## HgS$_{2}$Zn [P3m1], +1.6% strain along the [0001] axis, no transverse cell relaxation
HSE06@PBE results
computed E$_{gap}$: 1.21 eV

## F$_{4}$LiTl [R-3m]
DFT-r2SCAN results
computed E$_{gap}$: 2.99 eV